First-principles data

According to HSE06 on r2SCAN geometries, an O atom (bonded to 1 In and 3 Zn; 3.04 Å from the defect) at an O vacancy with one H 2.9 Å away (charge -1; as H on metal; the missing O was bonded to 4 Zn; the metals nearest to the vacant site are Zn at 1.1 Å, Zn at 1.6 Å, Zn at 2.2 Å, Zn at 3.2 Å and Zn at 3.3 Å) in a-InGaZnO (In:Ga:Zn = 1:1:4) (remark: such values missed their lab check; a learned potential made the glass; metals trap two of the electrons, and in HSE06 such forms are almost never as stable as charge +1; includes a lasting rearrangement of the glass) has a ¹⁷O NMR quadrupolar coupling parameter C_Q of 2.66 MHz.
At the r2SCAN with semicore states level, an O atom (bonded to 4 Ga at 1.95 to 2.11 Å) in amorphous In-Ga-O with In:Ga = 1:5 (non-defective cell, melt-quench realization 5) (remark: such values missed their lab check; a learned potential made the glass) shows a ¹⁷O NMR quadrupolar coupling parameter C_Q of 2.89 MHz.
According to HSE06 on r2SCAN geometries, an O atom (of a hydroxyl; neighbours Zn at 2.07 Å (which has 4 O), In at 2.15 Å (5 O), In at 2.35 Å (6 O); H at 0.995 Å; 0.99 Å from the defect) at an O vacancy holding two H (charge +2; as one H on metal and a hydroxyl; the missing O was bonded to 2 In and 2 Zn; nearest metals Zn at 1.8 Å, In at 2.4 Å, In at 2.4 Å, Zn at 2.8 Å and Zn at 3.6 Å) in amorphous In-Zn oxide (In:Zn = 1:5) (remark: such values missed their lab check; a learned potential made the glass) has a ¹⁷O NMR quadrupolar coupling parameter C_Q of -4.45 MHz and an asymmetry parameter of the nuclear quadrupole interaction of 0.74.
At the LAK on r2SCAN geometries level, an O atom (bonded to 3 In and 1 Ga; 3.28 Å from the defect) at an O vacancy (charge +2; the missing O was bonded to 3 In and 1 Ga; nearest metals In at 2.1 Å, In at 2.2 Å, In at 2.6 Å, Ga at 2.6 Å and In at 3.6 Å) in amorphous In-Ga oxide (In:Ga = 3:1) (remark: such values missed their lab check; a learned potential made the glass) shows a ¹⁷O NMR quadrupolar coupling parameter C_Q of 2.05 MHz.
At the r2SCAN level, an O atom (bonded to 1 In, 1 Ga and 2 Zn; 2.84 Å from the defect) at an O vacancy with one H 2.1 Å away (charge -1; as H on metal; the missing O was bonded to 2 Ga and 1 Zn; the metals nearest to the vacant site are Ga at 1.4 Å, Ga at 1.4 Å, Zn at 2.1 Å, In at 3.1 Å and Zn at 3.1 Å) in a-InGaZnO (In:Ga:Zn = 1:1:2) (remark: such values missed their lab check; a learned potential made the glass; metals trap two of the electrons, and in HSE06 such forms are almost never as stable as charge +1) shows a ¹⁷O NMR quadrupolar coupling parameter C_Q of -3.08 MHz and an asymmetry parameter of the nuclear quadrupole interaction of 0.79.
According to LAK on r2SCAN geometries, an O atom (bonded to 1 In and 3 Zn at 1.95 to 2.11 Å) in amorphous In-Zn-O with In:Zn = 1:3 (non-defective cell, melt-quench realization 7) (remark: such values missed their lab check; a learned potential made the glass) has a ¹⁷O NMR quadrupolar coupling parameter C_Q of -1.76 MHz.
At the LAK on r2SCAN geometries level, an O atom (bonded to 3 In and 1 Zn; 3.63 Å from the defect) at an O vacancy (charge +2; the missing O was bonded to 3 In and 1 Zn; nearest metals In at 2.2 Å, In at 2.3 Å, Zn at 2.7 Å, In at 2.7 Å and In at 3.4 Å) in amorphous In-Zn-O with In:Zn = 5:1 (remark: such values missed their lab check; a learned potential made the glass; the sign means little, as η is near 1) shows a ¹⁷O NMR quadrupolar coupling parameter C_Q of 0.89 MHz.
At the r2SCAN with semicore states level, an O atom (bonded to 2 Ga and 1 Zn at 1.86 to 1.96 Å) in amorphous InGaZnO4 (cooled at 3 K/ps) (defect-free, quenched sample 6) (remark: such values missed their lab check; a learned potential made the glass) shows a ¹⁷O NMR quadrupolar coupling parameter C_Q of 5.77 MHz.
According to HSE06 on r2SCAN geometries, an O atom (bonded to 2 Ga and 1 Zn; 3.45 Å from the defect) at interstitial H (charge -1; as H on metal; nearest metals Zn at 1.6 Å, In at 2.2 Å, Zn at 2.6 Å, Ga at 2.7 Å and Ga at 3.1 Å) in amorphous In-Ga-Zn oxide (In:Ga:Zn = 1:3:6) (remark: such values missed their lab check; a learned potential made the glass; usually not the lowest form at this charge; includes a lasting rearrangement of the glass) has a ¹⁷O NMR quadrupolar coupling parameter C_Q of 4.87 MHz.
At the r2SCAN level, an O atom (bonded to 3 Ga and 1 Zn; 3.71 Å from the defect) at an O vacancy with one H 3.5 Å away (charge -1; as H on metal; the missing O was bonded to 2 Ga and 1 Zn; the metals nearest to the vacant site are Ga at 1.3 Å, Ga at 1.8 Å, Zn at 2.1 Å, Ga at 3.2 Å and Ga at 3.5 Å) in amorphous Ga-Zn-O with Ga:Zn = 2:1 (remark: such values missed their lab check; a learned potential made the glass; metals trap two of the electrons) shows a ¹⁷O NMR quadrupolar coupling parameter C_Q of 3.40 MHz and an asymmetry parameter of the nuclear quadrupole interaction of 0.66.
According to r2SCAN, an O atom (bonded to 2 Ga and 1 Zn; 2.24 Å from the defect) at interstitial H (charge +1; as a hydroxyl; nearest metals Ga at 2.3 Å, Zn at 2.3 Å, Ga at 2.6 Å, Ga at 2.7 Å and Ga at 2.8 Å) in amorphous Ga-Zn-O with Ga:Zn = 5:1 (remark: such values missed their lab check; a learned potential made the glass; includes a lasting rearrangement of the glass) has a ¹⁷O NMR quadrupolar coupling parameter C_Q of 4.53 MHz and an asymmetry parameter of the nuclear quadrupole interaction of 0.80.
According to r2SCAN with semicore states, an O atom (bonded to 3 In and 1 Zn at 1.98 to 2.22 Å) in amorphous In-Zn-O with In:Zn = 2:1 (non-defective cell, melt-quench realization 8) (remark: such values missed their lab check; a learned potential made the glass) has a ¹⁷O NMR quadrupolar coupling parameter C_Q of -2.06 MHz.
According to r2SCAN with semicore states, an O atom (bonded to 4 In at 2.11 to 2.42 Å) in a-InGaZnO (In:Ga:Zn = 10:1:1) (non-defective cell, melt-quench realization 6) (remark: such values missed their lab check; a learned potential made the glass) has a ¹⁷O NMR quadrupolar coupling parameter C_Q of -2.33 MHz.
According to r2SCAN with semicore states, an O atom (bonded to 2 In and 1 Ga at 1.82 to 2.23 Å) in amorphous In-Ga-O with In:Ga = 1:1 (non-defective cell, melt-quench realization 7) (remark: such values missed their lab check; a learned potential made the glass; the sign means little, as η is near 1) has a ¹⁷O NMR quadrupolar coupling parameter C_Q of -5.22 MHz.
According to LAK on r2SCAN geometries, an O atom (bonded to 1 In, 1 Ga and 1 Zn at 1.84 to 2.06 Å) in amorphous In-Ga-Zn oxide (In:Ga:Zn = 2:3:1) (defect-free, quenched sample 8) (remark: such values missed their lab check; a learned potential made the glass) has a ¹⁷O NMR quadrupolar coupling parameter C_Q of 5.32 MHz.
At the r2SCAN with semicore states level, an O atom (bonded to 2 In, 1 Ga and 1 Zn at 1.83 to 2.33 Å) in a-InGaZnO (In:Ga:Zn = 4:1:1) (non-defective cell, melt-quench realization 7) (remark: such values missed their lab check; a learned potential made the glass) shows a ¹⁷O NMR quadrupolar coupling parameter C_Q of -3.13 MHz.
At the r2SCAN level, an O atom (bonded to 3 Ga; 3.97 Å from the defect) at interstitial H (charge +1; as a hydroxyl; nearest metals Ga at 2.4 Å, Ga at 2.4 Å, Ga at 3.0 Å, Ga at 3.1 Å and In at 3.4 Å) in amorphous In-Ga-O with In:Ga = 1:2 (remark: such values missed their lab check; a learned potential made the glass) shows a ¹⁷O NMR quadrupolar coupling parameter C_Q of 5.32 MHz and an asymmetry parameter of the nuclear quadrupole interaction of 0.83.
At the LAK on r2SCAN geometries level, an O atom (bonded to 2 In and 1 Ga; 3.09 Å from the defect) at an O vacancy holding one H (charge -1; as H on metal; the missing O was bonded to 2 In and 1 Ga; nearest metals In at 1.8 Å, In at 1.8 Å, Ga at 2.1 Å, In at 3.1 Å and Ga at 3.2 Å) in a-InGaZnO (In:Ga:Zn = 4:2:3) (remark: such values missed their lab check; a learned potential made the glass; it may ionize in a larger cell; metals trap two of the electrons, and in HSE06 such forms are almost never as stable as charge +1) shows a ¹⁷O NMR quadrupolar coupling parameter C_Q of 4.86 MHz.
At the HSE06 on r2SCAN geometries level, an O atom (neighbours Ga at 1.85 Å (which has 4 O), Ga at 2.00 Å (4 O), In at 2.21 Å (6 O), In at 2.32 Å (5 O); 3.21 Å from the defect) at interstitial H (charge -1; as H on metal; nearest metals In at 1.8 Å, In at 1.9 Å, Ga at 2.9 Å, Ga at 3.0 Å and Ga at 3.1 Å) in a-InGaZnO (In:Ga:Zn = 3:2:1) (remark: such values missed their lab check; a learned potential made the glass; usually not the lowest form at this charge; includes a lasting rearrangement of the glass) shows a ¹⁷O NMR quadrupolar coupling parameter C_Q of -2.53 MHz and an asymmetry parameter of the nuclear quadrupole interaction of 0.35.
At the LAK on r2SCAN geometries level, an O atom (bonded to 1 Ga and 2 Zn at 1.80 to 1.97 Å) in amorphous Ga-Zn oxide (Ga:Zn = 1:1) (defect-free, quenched sample 8) (remark: such values missed their lab check; a learned potential made the glass) shows a ¹⁷O NMR quadrupolar coupling parameter C_Q of 4.51 MHz.
At the HSE06 on r2SCAN geometries level, an O atom (bonded to 1 In, 1 Ga and 1 Zn; 3.31 Å from the defect) at an O vacancy (charge 0; the missing O was bonded to 1 Ga and 2 Zn; nearest metals Ga at 1.4 Å, Zn at 1.5 Å, Zn at 2.1 Å, Zn at 3.1 Å and In at 3.5 Å) in a-InGaZnO (In:Ga:Zn = 2:1:3) (remark: such values missed their lab check; a learned potential made the glass) shows a ¹⁷O NMR quadrupolar coupling parameter C_Q of 3.32 MHz.
According to HSE06 on r2SCAN geometries, an O atom (bonded to 2 In, 1 Ga and 1 Zn; 3.23 Å from the defect) at an O vacancy with one H 2.9 Å away (charge -1; as H on metal; the missing O was bonded to 2 In, 1 Ga and 1 Zn; the metals nearest to the vacant site are Ga at 1.4 Å, In at 2.0 Å, In at 2.2 Å, Zn at 2.4 Å and Ga at 3.2 Å) in amorphous In-Ga-Zn oxide (In:Ga:Zn = 3:1:1) (remark: such values missed their lab check; a learned potential made the glass; the structure isn't a minimum in HSE06; it may ionize in a larger cell; metals trap two of the electrons, and in HSE06 such forms are almost never as stable as charge +1) has a ¹⁷O NMR quadrupolar coupling parameter C_Q of 3.42 MHz.
According to HSE06 on r2SCAN geometries, an O atom (bonded to 3 Ga; 2.28 Å from the defect) at interstitial H (charge -1; as H on metal; nearest metals Ga at 1.6 Å, Ga at 1.8 Å, Ga at 2.8 Å, Ga at 2.8 Å and Ga at 3.0 Å) in glassy Ga₂O₃ (remark: such values missed their lab check; a learned potential made the glass; usually not the lowest form at this charge; includes a lasting rearrangement of the glass) has a ¹⁷O NMR quadrupolar coupling parameter C_Q of 4.08 MHz.
According to HSE06 on r2SCAN geometries, an O atom (bonded to 4 In; 3.40 Å from the defect) at an O vacancy (charge +2; the missing O was bonded to 1 In and 2 Ga; nearest metals Ga at 2.6 Å, In at 2.7 Å, In at 2.9 Å, Ga at 2.9 Å and Ga at 3.5 Å) in amorphous In-Ga-O with In:Ga = 2:1 (remark: such values missed their lab check; a learned potential made the glass; includes a lasting rearrangement of the glass) has a ¹⁷O NMR quadrupolar coupling parameter C_Q of 3.07 MHz.
According to LAK on r2SCAN geometries, an O atom (bonded to 3 Ga and 1 Zn at 1.88 to 2.12 Å) in amorphous Ga-Zn-O with Ga:Zn = 1:2 (non-defective cell, melt-quench realization 4) (remark: such values missed their lab check; a learned potential made the glass) has a ¹⁷O NMR quadrupolar coupling parameter C_Q of 2.76 MHz.
According to HSE06 on r2SCAN geometries, an O atom (bonded to 3 Ga; 3.64 Å from the defect) at an O vacancy holding one H (charge -1; as H on metal; the missing O was bonded to 1 In, 1 Ga and 1 Zn; nearest metals Ga at 1.8 Å, Zn at 2.1 Å, In at 2.6 Å, Zn at 3.0 Å and Ga at 3.2 Å) in a-InGaZnO (In:Ga:Zn = 1:2:1) (remark: such values missed their lab check; a learned potential made the glass; it may ionize in a larger cell; metals trap two of the electrons, and in HSE06 such forms are almost never as stable as charge +1) has a ¹⁷O NMR quadrupolar coupling parameter C_Q of 5.54 MHz.
At the HSE06 on r2SCAN geometries level, an O atom (bonded to 2 In and 2 Zn; 3.63 Å from the defect) at an O vacancy (charge 0; the missing O was bonded to 1 In and 3 Zn; nearest metals In at 1.5 Å, Zn at 1.9 Å, Zn at 2.2 Å, Zn at 2.9 Å and Zn at 3.3 Å) in amorphous In-Zn-O with In:Zn = 1:1 (remark: such values missed their lab check; a learned potential made the glass) shows a ¹⁷O NMR quadrupolar coupling parameter C_Q of -1.19 MHz.
According to HSE06 on r2SCAN geometries, an O atom (bonded to 1 In, 2 Ga and 1 Zn; 2.17 Å from the defect) at an O vacancy holding two H (charge +2; as one H on metal and a hydroxyl; the missing O was bonded to 2 Ga and 2 Zn; nearest metals Zn at 1.5 Å, Ga at 1.9 Å, Zn at 2.2 Å, Ga at 2.3 Å and Ga at 3.3 Å) in amorphous In-Ga-Zn oxide (In:Ga:Zn = 1:3:2) (remark: such values missed their lab check; a learned potential made the glass) has a ¹⁷O NMR quadrupolar coupling parameter C_Q of 4.89 MHz.
According to LAK on r2SCAN geometries, an O atom (bonded to 1 In, 1 Ga and 2 Zn; 3.71 Å from the defect) at interstitial H (charge -1; as H on metal; nearest metals Zn at 1.7 Å, Zn at 1.9 Å, In at 2.3 Å, Ga at 2.4 Å and Zn at 3.1 Å) in a-InGaZnO (In:Ga:Zn = 5:1:3) (remark: such values missed their lab check; a learned potential made the glass; usually not the lowest form at this charge) has a ¹⁷O NMR quadrupolar coupling parameter C_Q of 1.98 MHz.
At the HSE06 on r2SCAN geometries level, an O atom (bonded to 2 Ga and 1 Zn; 2.96 Å from the defect) at an O vacancy (charge 0; the missing O was bonded to 2 Ga and 1 Zn; nearest metals Ga at 1.5 Å, Ga at 1.6 Å, Zn at 2.2 Å, Zn at 3.6 Å and Zn at 3.6 Å) in a-InGaZnO (In:Ga:Zn = 1:4:1) (remark: such values missed their lab check; a learned potential made the glass) shows a ¹⁷O NMR quadrupolar coupling parameter C_Q of 6.44 MHz.